low-density amorphous InGaZnO4 (4.75 g/cm³), In atom (with a share of the trapped electrons; neighbours O at 2.17, 2.30 and 2.51 Å; nearest metal Zn at 3.14 Å; 3.22 Å from the defect) at an O vacancy holding one H (charge -1; as H on metal; the missing O was bonded to 2 In, 1 Ga and 1 Zn; nearest metals Zn at 2.1 Å, Ga at 2.2 Å, In at 2.6 Å, Ga at 3.2 Å and In at 3.2 Å) / r2SCAN ΔSCF (remark: not checked against measurements; a learned potential made the glass; it may ionize in a larger cell; metals trap two of the electrons, and in HSE06 such forms are almost never as stable as charge +1; includes a lasting rearrangement of the glass; without the cell's charged background, about 0.2 eV higher per unit of positive charge) / core-level In 3d binding-energy shift (relative to its element's mean in the defect-free film): -1.05 eV
zinc-blende InP in F-43m, As on In's site, charge +2, atom: In with 4 P at 2.54 to 2.65 Å, 4.2 Å from the defect / r2SCAN ΔSCF (remark: such values missed their lab check, which had only other elements; one k-point can split like atoms by about 0.3 eV) / core-level In 3d binding-energy shift (relative to the perfect crystal): 0.55 eV / initial-state part of the In 3d shift (relative to the perfect crystal): 0.56 eV / final-state (screening) part of the In 3d shift (relative to the perfect crystal): -0.01 eV
amorphous In-Ga-Zn oxide (In:Ga:Zn = 1:1:2), In atom (neighbours O at 2.09, 2.13, 2.22, 2.22, 2.26 and 2.26 Å; nearest metal Zn at 3.13 Å), defect-free, quenched sample 2 / r2SCAN ΔSCF (remark: not checked against measurements; a learned potential made the glass) / core-level In 3d binding-energy shift (relative to its element's mean in the defect-free film): -0.28 eV
a-InGaO (In:Ga = 3:1), In atom (with a share of the trapped electrons; neighbours O at 2.20, 2.22, 2.32 and 2.45 Å; nearest metal In at 3.05 Å; 3.1 Å from the defect) at interstitial H (charge -1; as a hydroxyl; nearest metals In at 2.6 Å, Ga at 2.6 Å, In at 2.8 Å, In at 2.8 Å and In at 3.1 Å) / LAK ΔSCF on r2SCAN geometries (remark: not checked against measurements; a learned potential made the glass; it may ionize in a larger cell; metals trap two of the electrons, and in HSE06 such forms are almost never as stable as charge +1; includes a lasting rearrangement of the glass; without the cell's charged background, about 0.2 eV higher per unit of positive charge) / core-level In 3d binding-energy shift (relative to its element's mean in the defect-free film): -0.72 eV
a-InGaO (In:Ga = 1:1), In atom (neighbours O at 2.03, 2.12, 2.13, 2.23 and 2.29 Å; nearest metal Ga at 3.09 Å; 2.73 Å from the defect) at interstitial H (charge +1; as a hydroxyl; nearest metals Ga at 2.4 Å, In at 2.7 Å, In at 2.8 Å, Ga at 3.1 Å and Ga at 3.3 Å) / HSE06 ΔSCF on r2SCAN geometries (remark: not checked against measurements; a learned potential made the glass; without the cell's charged background, about 0.2 eV higher per unit of positive charge) / core-level In 3d binding-energy shift (relative to its element's mean in the defect-free film): 0.28 eV
amorphous In-Ga-Zn-O (In:Ga:Zn = 3:1:2), In atom (neighbours O at 2.14, 2.16, 2.17, 2.26 and 2.29 Å; H at 1.88 Å; nearest metal Zn at 3.18 Å; 1.88 Å from the defect) at an O vacancy holding two H (charge 0; as two H on metals; the missing O was bonded to 2 In and 1 Ga; nearest metals Ga at 1.8 Å, In at 2.1 Å, In at 2.4 Å, Ga at 3.4 Å and Zn at 3.5 Å) / HSE06 ΔSCF on r2SCAN geometries (remark: not checked against measurements; a learned potential made the glass) / core-level In 3d binding-energy shift (relative to its element's mean in the defect-free film): -0.20 eV
amorphous In-Ga-Zn-O (In:Ga:Zn = 4:1:1), In atom (with a share of the trapped electrons; neighbours O at 2.10, 2.15, 2.18 and 2.33 Å; nearest metal In at 3.04 Å; 5.82 Å from the defect) at interstitial H (charge -1; as a hydroxyl; nearest metals Ga at 2.4 Å, In at 2.6 Å, In at 2.7 Å, In at 2.8 Å and In at 3.2 Å) / HSE06 ΔSCF on r2SCAN geometries (remark: not checked against measurements; a learned potential made the glass; metals trap two of the electrons, and in HSE06 such forms are almost never as stable as charge +1; includes a lasting rearrangement of the glass; without the cell's charged background, about 0.2 eV higher per unit of positive charge) / core-level In 3d binding-energy shift (relative to its element's mean in the defect-free film): -0.49 eV
amorphous In2O3, In atom (neighbours O at 2.08, 2.11, 2.14, 2.16 and 2.24 Å; nearest metal In at 3.27 Å; 2.74 Å from the defect) at interstitial H (charge +1; as a hydroxyl; nearest metals In at 2.7 Å, In at 2.7 Å, In at 2.7 Å, In at 2.8 Å and In at 2.9 Å) / LAK ΔSCF on r2SCAN geometries (remark: not checked against measurements; a learned potential made the glass; without the cell's charged background, about 0.2 eV higher per unit of positive charge) / core-level In 3d binding-energy shift (relative to its element's mean in the defect-free film): 0.34 eV
amorphous In-Ga-Zn-O (In:Ga:Zn = 2:1:2), In atom (neighbours O at 2.08, 2.12, 2.14, 2.21 and 2.28 Å; nearest metal Zn at 3.05 Å; 3.85 Å from the defect) at interstitial H (charge +1; as a hydroxyl; nearest metals Ga at 2.3 Å, Zn at 2.4 Å, Ga at 2.5 Å, Ga at 2.9 Å and In at 3.3 Å) / LAK ΔSCF on r2SCAN geometries (remark: not checked against measurements; a learned potential made the glass; includes a lasting rearrangement of the glass; without the cell's charged background, about 0.2 eV higher per unit of positive charge) / core-level In 3d binding-energy shift (relative to its element's mean in the defect-free film): 0.25 eV
amorphous In-Ga-Zn-O (In:Ga:Zn = 3:1:1), In atom (neighbours O at 2.05, 2.08, 2.11, 2.19 and 2.33 Å; nearest metal In at 3.17 Å; 2.08 Å from the defect) at an O vacancy (charge +2; the missing O was bonded to 1 In and 2 Ga; nearest metals Ga at 2.0 Å, In at 2.1 Å, Ga at 2.3 Å, Zn at 2.7 Å and In at 3.4 Å) / LAK ΔSCF on r2SCAN geometries (remark: not checked against measurements; a learned potential made the glass; without the cell's charged background, about 0.2 eV higher per unit of positive charge) / core-level In 3d binding-energy shift (relative to its element's mean in the defect-free film): 0.37 eV
amorphous HfO2/amorphous InGaZnO4 heterostructure, In atom (bonded to 5 O at 2.04 to 2.26 Å; 1.4 Å into the amorphous InGaZnO4 from the interface) in a stack / HSE06 ΔSCF (remark: atoms' shifts narrowly missed their lab check; one small model of the interface) / core-level In 3d binding-energy shift (relative to the mean line inside the amorphous InGaZnO4): -0.25 eV
amorphous In-Ga-Zn-O (In:Ga:Zn = 2:3:1), In atom (with a share of the trapped electrons; neighbours O at 2.11, 2.16 and 2.21 Å; nearest metal Ga at 2.68 Å; 3.5 Å from the defect) at interstitial H (charge -1; as a hydroxyl; nearest metals Ga at 2.4 Å, In at 2.6 Å, Ga at 2.6 Å, In at 3.0 Å and Zn at 3.1 Å) / r2SCAN ΔSCF (remark: not checked against measurements; a learned potential made the glass; metals trap two of the electrons, and in HSE06 such forms are almost never as stable as charge +1; without the cell's charged background, about 0.2 eV higher per unit of positive charge) / core-level In 3d binding-energy shift (relative to its element's mean in the defect-free film): -0.38 eV
a-InZnO (In:Zn = 1:1), In atom (neighbours O at 2.16, 2.20, 2.22, 2.23 and 2.23 Å; H at 1.90 Å; nearest metal In at 3.19 Å; 1.9 Å from the defect) at an O vacancy holding two H (charge 0; as two H on metals; the missing O was bonded to 4 In; nearest metals In at 2.1 Å, In at 2.1 Å, In at 2.3 Å, In at 2.5 Å and In at 3.5 Å) / HSE06 ΔSCF on r2SCAN geometries (remark: not checked against measurements; a learned potential made the glass; includes a lasting rearrangement of the glass) / core-level In 3d binding-energy shift (relative to its element's mean in the defect-free film): 0.09 eV
amorphous In-Ga-Zn-O (In:Ga:Zn = 2:1:1), In atom (with a share of the trapped electrons; neighbours O at 2.15, 2.20 and 2.36 Å; nearest metal Ga at 2.71 Å; 1.49 Å from the defect) at an O vacancy (charge 0; the missing O was bonded to 1 In and 2 Ga; nearest metals In at 1.5 Å, Ga at 1.7 Å, Ga at 2.8 Å, Zn at 3.2 Å and Zn at 3.3 Å) / LAK ΔSCF on r2SCAN geometries (remark: not checked against measurements; a learned potential made the glass) / core-level In 3d binding-energy shift (relative to its element's mean in the defect-free film): -0.08 eV
amorphous SiO2/amorphous InGaZnO4 heterostructure, In atom (bonded to 5 O at 2.00 to 2.34 Å; 3.4 Å from the defect's centre; 0.6 Å into the amorphous SiO2 from the interface) at an O vacancy (charge +2; 1.3 Å into the amorphous InGaZnO4 from the interface) in a stack / PBEsol ΔSCF on HSE06 geometries (remark: atoms' shifts narrowly missed their lab check; one small model of the interface; includes a wider rearrangement of the stack; atoms move off their sites; includes this model's interface dipole; not converged with the cell's size) / core-level In 3d binding-energy shift (relative to the mean line inside the amorphous InGaZnO4 without the defect): 1.30 eV / initial-state part of the In 3d shift (relative to the mean line inside the amorphous InGaZnO4 without the defect): 1.06 eV
amorphous HfO2/amorphous In2O3 heterostructure, In atom (bonded to 6 O at 2.06 to 2.37 Å; 7.0 Å into the amorphous In2O3 from the interface) in a stack / PBEsol ΔSCF on HSE06 geometries (remark: atoms' shifts narrowly missed their lab check; one small model of the interface) / core-level In 3d binding-energy shift (relative to the mean line inside the amorphous In2O3): 0.03 eV / initial-state part of the In 3d shift (relative to the mean line inside the amorphous In2O3): 0.03 eV / final-state (screening) part of the In 3d shift (relative to the mean line inside the amorphous In2O3): 0.00 eV
amorphous In-Ga-Zn-O (In:Ga:Zn = 5:1:3), In atom (with a share of the trapped electrons; neighbours O at 2.10, 2.11, 2.28 and 2.30 Å; nearest metal In at 2.80 Å; 2.7 Å from the defect) at interstitial H (charge -1; as a hydroxyl; nearest metals Ga at 2.4 Å, Ga at 2.6 Å, Zn at 2.6 Å, In at 2.7 Å and In at 2.8 Å) / HSE06 ΔSCF on r2SCAN geometries (remark: not checked against measurements; a learned potential made the glass; it may ionize in a larger cell; metals trap two of the electrons, and in HSE06 such forms are almost never as stable as charge +1; includes a lasting rearrangement of the glass; without the cell's charged background, about 0.2 eV higher per unit of positive charge) / core-level In 3d binding-energy shift (relative to its element's mean in the defect-free film): -0.55 eV
amorphous In-Ga-Zn-O (In:Ga:Zn = 10:1:1), In atom (with a share of the trapped electrons; neighbours O at 2.15, 2.23 and 2.29 Å; nearest metal Zn at 2.72 Å; 3.75 Å from the defect) at interstitial H (charge -1; as a hydroxyl; nearest metals Zn at 2.5 Å, In at 2.6 Å, In at 2.7 Å, In at 3.4 Å and In at 3.6 Å) / HSE06 ΔSCF on r2SCAN geometries (remark: not checked against measurements; a learned potential made the glass; it may ionize in a larger cell; metals trap two of the electrons, and in HSE06 such forms are almost never as stable as charge +1; includes a lasting rearrangement of the glass; without the cell's charged background, about 0.2 eV higher per unit of positive charge) / core-level In 3d binding-energy shift (relative to its element's mean in the defect-free film): -0.58 eV
amorphous In-Ga-Zn-O (In:Ga:Zn = 4:2:3), In atom (neighbours O at 2.10, 2.16, 2.16, 2.27 and 2.36 Å; H at 1.84 Å; nearest metal Ga at 2.85 Å; 1.84 Å from the defect) at an O vacancy holding two H (charge 0; as two H on metals; the missing O was bonded to 3 In and 1 Zn; nearest metals Zn at 2.1 Å, In at 2.2 Å, In at 2.3 Å, In at 2.5 Å and Zn at 3.1 Å) / HSE06 ΔSCF on r2SCAN geometries (remark: not checked against measurements; a learned potential made the glass) / core-level In 3d binding-energy shift (relative to its element's mean in the defect-free film): 0.12 eV
amorphous In-Ga-Zn-O (In:Ga:Zn = 2:1:3), In atom (with a share of the trapped electrons; neighbours O at 2.09, 2.14, 2.26 and 2.62 Å; nearest metal Ga at 2.63 Å; 2.09 Å from the defect) at an O vacancy holding one H (charge -1; as H on metal; the missing O was bonded to 2 In, 1 Ga and 1 Zn; nearest metals In at 2.1 Å, Zn at 2.1 Å, Ga at 2.1 Å, In at 2.2 Å and Zn at 3.3 Å) / HSE06 ΔSCF on r2SCAN geometries (remark: not checked against measurements; a learned potential made the glass; metals trap two of the electrons, and in HSE06 such forms are almost never as stable as charge +1; includes a lasting rearrangement of the glass; without the cell's charged background, about 0.2 eV higher per unit of positive charge) / core-level In 3d binding-energy shift (relative to its element's mean in the defect-free film): 0.09 eV
a-InGaO (In:Ga = 1:2), In atom (neighbours O at 2.05, 2.16, 2.23, 2.28, 2.29, 2.33 and 2.56 Å; nearest metal Ga at 3.03 Å), defect-free, melt-quenched sample 1 / LAK ΔSCF on r2SCAN geometries (remark: not checked against measurements; a learned potential made the glass) / core-level In 3d binding-energy shift (relative to its element's mean in the defect-free film): -0.11 eV
a-InGaO (In:Ga = 2:1), In atom (with a share of the trapped electrons; neighbours O at 2.11, 2.17, 2.33, 2.37 and 2.44 Å; nearest metal Ga at 2.60 Å; 2.51 Å from the defect) at interstitial H (charge -1; as a hydroxyl; nearest metals In at 2.4 Å, In at 2.5 Å, In at 2.6 Å, Ga at 2.8 Å and In at 3.1 Å) / LAK ΔSCF on r2SCAN geometries (remark: not checked against measurements; a learned potential made the glass; the structure isn't a minimum in HSE06; it may ionize in a larger cell; metals trap two of the electrons, and in HSE06 such forms are almost never as stable as charge +1; without the cell's charged background, about 0.2 eV higher per unit of positive charge) / core-level In 3d binding-energy shift (relative to its element's mean in the defect-free film): -0.78 eV
amorphous In-Ga-Zn-O (In:Ga:Zn = 3:2:1), In atom (with a share of the trapped electrons; neighbours O at 2.13, 2.16, 2.22 and 2.26 Å; nearest metal In at 2.80 Å; 2.09 Å from the defect) at an O vacancy holding one H (charge -1; as H on metal; the missing O was bonded to 2 In and 2 Ga; nearest metals Ga at 2.0 Å, In at 2.1 Å, In at 2.2 Å, Ga at 2.2 Å and In at 3.5 Å) / LAK ΔSCF on r2SCAN geometries (remark: not checked against measurements; a learned potential made the glass; metals trap two of the electrons, and in HSE06 such forms are almost never as stable as charge +1; without the cell's charged background, about 0.2 eV higher per unit of positive charge) / core-level In 3d binding-energy shift (relative to its element's mean in the defect-free film): -0.48 eV
Al2O3 on the In-terminated (001) face of InAs, In atom (bonded to 3 O at 2.14 to 2.25 Å and 2 As at 2.66 to 2.91 Å; at the interface) in a stack / HSE06 ΔSCF (remark: atoms' shifts narrowly missed their lab check; one small model of the interface) / core-level In 3d binding-energy shift (relative to the mean line inside the InAs): 0.43 eV